Simulation summary

1. tetrataenite (FeNi), (110) in-plane biaxial strain of +1%: GGA-PBEsol lowest optical phonon at the zone centre (negative if imaginary) 203.8 cm⁻¹
2. Au4SrP2 [R-3m]: HSE density of states within about 0.2 eV of the Fermi level 0.120 states/eV per atom